Computed values

Compound & Symmetry & Case & Theory & Quadrupole splitting (Ir) [mm/s] & Field gradient Vzz (Ir) [×10²¹ V/m²] & Field gradient's asymmetry (Ir) \\
\hline
La3NiIr & C2/m & 193Ir Mössbauer spectrum & r2SCAN & -2.86 & -17.9 & 0.48 \\